Calculated properties

CrSbF10 [P21/c]; hybrid DFT (HSE06); calculated minimum direct band gap 3.13 eV; calculated E_g (with SOC) 3.13 eV
Sc3Y4 [R-3]; DFT (r2SCAN); bulk resistivity times mean free path along the axis where the product is largest 37.8 ×10⁻¹⁶ Ω m²; spin polarization P of the electric current 12 %